HSE06 hybrid DFT gives an oxygen divacancy in alpha-quartz GeO2 (charge +1, spin 1/2, about C1 symmetry, nucleus: O with 2 Ge at 1.73 to 1.76 Å, 3.47 Å from the atom with the most spin) (remark: this charge is never the stable one) an a_iso(¹⁷O) of -26.9 MHz, a ¹⁷O anisotropic hfi parameter (A∥ − a)/2 of -7.64 MHz, an e²qQ/h for ¹⁷O of -7.33 MHz, an asymmetry parameter η of 0.64, a spin density integrated over the atom's Voronoi cell of 0.044 electrons and a Ns↑ − Ns↓ in the atom's PAW sphere of 0.003 electrons. r²SCAN on HSE06 geometries predicts that P on Si's site next to a vacancy of Si in α-quartz SiO2 (P3221) (charge 0, spin 1/2, about C1 symmetry, nucleus: O with 2 Si at 1.67 Å, part of the defect, 2.86 Å from the atom with the most spin) (remark: in a test radical the isotropic part was over 25% off the all-electron value) has an a_iso(¹⁷O) of 0.93 MHz and a ¹⁷O anisotropic hfi parameter (A∥ − a)/2 of -0.31 MHz. DD-PBE0 on HSE06 geometries predicts that As substituting for O in monoclinic Ga2O3 (charge 0, spin 1/2, on the O site with 3 Ga at a mean 1.91 Å, about Cs symmetry, nucleus: O with 3 Ga at 1.84 to 1.96 Å, 3.2 Å from the atom with the most spin, mean of 2 alike) (remark: this charge is never the stable one) has an a_iso(¹⁷O) of -21.9 MHz, a ¹⁷O anisotropic hfi parameter (A∥ − a)/2 of -4.08 MHz, an e²qQ/h for ¹⁷O of 6.69 MHz and a spin density integrated over the atom's Voronoi cell of 0.030 electrons. r²SCAN on HSE06 geometries predicts that Cu on Ti's site in anatase TiO2 (I41/amd) (charge +2, spin 5/2, about Cs symmetry, nucleus: O with 2 Ti at 1.92 to 1.95 Å and 1 Cu at 1.98 Å, 1.98 Å from the atom with the most spin, mean of 2 alike) (remark: a lower, rearranged state exists; in a test radical the isotropic part was over 25% off the all-electron value) has an a_iso(¹⁷O) of -15.1 MHz and a ¹⁷O anisotropic hfi parameter (A∥ − a)/2 of -4.70 MHz. r²SCAN on HSE06 geometries gives N on O's site next to a vacancy of O in HfSiO4 (I41/amd) (charge +2, spin 1/2, about Cs symmetry, nucleus: O with 1 Si at 1.63 Å and 2 Hf at 2.13 to 2.28 Å, 2.9 Å from the atom with the most spin, mean of 2 alike) (remark: in a test radical the isotropic part was over 25% off the all-electron value) an a_iso(¹⁷O) of -2.05 MHz and a ¹⁷O anisotropic hfi parameter (A∥ − a)/2 of -2.47 MHz. PBEsol on HSE06 geometries predicts that a hafnium–oxygen divacancy in ferroelectric orthorhombic HfO2 (charge -3, spin 1/2, on the O site with 3 Hf at a mean 2.10 Å, about C1 symmetry, nucleus: O with 4 Hf at 2.12 to 2.24 Å, 2.24 Å from the atom with the most spin) (remark: the electron may be partly the host's own) has an a_iso(¹⁷O) of -16.0 MHz, a ¹⁷O anisotropic hfi parameter (A∥ − a)/2 of -1.32 MHz, an e²qQ/h for ¹⁷O of -1.42 MHz and a spin density integrated over the atom's Voronoi cell of 0.013 electrons. HSE06 hybrid DFT gives Zn substituting for Al in α-Al2O3 (R-3c) (charge 0, spin 1/2, about C1 symmetry, nucleus: O with 3 Al at 1.89 to 1.99 Å and 1 Zn at 2.08 Å, with the most spin) an a_iso(¹⁷O) of -39.9 MHz, a ¹⁷O anisotropic hfi parameter (A∥ − a)/2 of -57.5 MHz, an e²qQ/h for ¹⁷O of -6.23 MHz, an asymmetry parameter η of 0.44, a spin density integrated over the atom's Voronoi cell of 0.348 electrons and a Ns↑ − Ns↓ in the atom's PAW sphere of 0.007 electrons. HSE06 hybrid DFT gives a vacancy of Hf next to a vacancy of O in HfZrO4 (Pc) (polar orthorhombic phase, Hf and Zr in alternate (001) planes, charge -3, spin 1/2, on the O site with 2 Hf and 1 Zr at a mean 2.11 Å, about C1 symmetry, nucleus: O with 2 Hf at 2.10 to 2.32 Å and 2 Zr at 2.14 to 2.25 Å, 2.25 Å from the atom with the most spin) an a_iso(¹⁷O) of -16.4 MHz, a ¹⁷O anisotropic hfi parameter (A∥ − a)/2 of -4.74 MHz, an e²qQ/h for ¹⁷O of -1.17 MHz, an asymmetry parameter η of 0.86, a spin density integrated over the atom's Voronoi cell of 0.078 electrons and a Ns↑ − Ns↓ in the atom's PAW sphere of 0.002 electrons. HSE06 hybrid DFT gives a vacancy of La in hexagonal La2O3 (P-3m1) (charge -2, spin 1/2, about Cs symmetry, nucleus: O with 1 O at 2.41 Å and 6 La at 2.73 to 2.87 Å, with the most spin) (remark: this charge is never the stable one; the state is in doubt) an a_iso(¹⁷O) of -55.1 MHz, a ¹⁷O anisotropic hfi parameter (A∥ − a)/2 of -102 MHz, an e²qQ/h for ¹⁷O of -11.9 MHz, an asymmetry parameter η of 0.07, a spin density integrated over the atom's Voronoi cell of 0.682 electrons and a Ns↑ − Ns↓ in the atom's PAW sphere of 0.012 electrons. r²SCAN on HSE06 geometries predicts that Tc on Ga's site in InGaZnO4 (P2/m) (Ga and Zn ordered in rows, charge +3, spin 1/2, about Cs symmetry, nucleus: O with 1 Tc at 1.76 Å, 1 Ga at 2.09 Å and 1 Zn at 2.23 Å, 1.76 Å from the atom with the most spin, mean of 2 alike) (remark: in a test radical the isotropic part was over 25% off the all-electron value) has an a_iso(¹⁷O) of -3.90 MHz and a ¹⁷O anisotropic hfi parameter (A∥ − a)/2 of -6.48 MHz. HSE06 hybrid DFT predicts that Cu substituting for Zn paired with N substituting for O in ZnO (charge 0, spin 1, about C1 symmetry, nucleus: O with 3 Zn at 1.97 to 1.98 Å and 1 Cu at 1.98 Å, 1.98 Å from the atom with the most spin) has an a_iso(¹⁷O) of -11.3 MHz, a ¹⁷O anisotropic hfi parameter (A∥ − a)/2 of -5.63 MHz, an e²qQ/h for ¹⁷O of -0.67 MHz, an asymmetry parameter η of 0.31, a spin density integrated over the atom's Voronoi cell of 0.074 electrons and a Ns↑ − Ns↓ in the atom's PAW sphere of 0.003 electrons. PBEsol on HSE06 geometries gives a Zr interstitial in monoclinic ZrO2 (P2_1/c) (charge +1, spin 1/2, about C1 symmetry, nucleus: O with 5 Zr at 2.16 to 2.44 Å and 1 O at 2.45 Å, 2.44 Å from the atom with the most spin) an a_iso(¹⁷O) of -11.5 MHz, a ¹⁷O anisotropic hfi parameter (A∥ − a)/2 of -1.12 MHz, an e²qQ/h for ¹⁷O of -2.15 MHz and a spin density integrated over the atom's Voronoi cell of 0.014 electrons. DD-PBE0 on HSE06 geometries gives interstitial H next to interstitial H in MgO (Fm-3m) (charge -1, spin 1/2, about D2h symmetry, nucleus: O with 6 Mg at 2.05 to 2.19 Å and 1 H at 2.21 Å, 2.21 Å from the atom with the most spin, mean of 4 alike) (remark: this charge is never the stable one) an a_iso(¹⁷O) of -53.2 MHz, a ¹⁷O anisotropic hfi parameter (A∥ − a)/2 of -7.52 MHz, an e²qQ/h for ¹⁷O of 0.66 MHz and a spin density integrated over the atom's Voronoi cell of 0.046 electrons. r²SCAN on HSE06 geometries predicts that interstitial O in rutile SnO2 (P42/mnm) (charge +1, spin 1/2, about C1 symmetry, nucleus: O with 1 O at 1.31 Å and 2 Sn at 2.09 to 2.34 Å, part of the defect and with the most spin, mean of 2 alike) (remark: in a test radical the isotropic part was over 25% off the all-electron value) has an a_iso(¹⁷O) of -61.8 MHz and a ¹⁷O anisotropic hfi parameter (A∥ − a)/2 of -79.3 MHz. PBEsol on HSE06 geometries gives F substituting for O paired with a N monovacancy in sinoite (Si2N2O) (charge +1, spin 1/2, about C1 symmetry, nucleus: O with 2 Si at 1.60 to 1.64 Å, 3.82 Å from the atom with the most spin) (remark: this charge is never the stable one) an a_iso(¹⁷O) of -49.2 MHz, a ¹⁷O anisotropic hfi parameter (A∥ − a)/2 of -5.48 MHz, an e²qQ/h for ¹⁷O of -4.82 MHz and a spin density integrated over the atom's Voronoi cell of 0.040 electrons.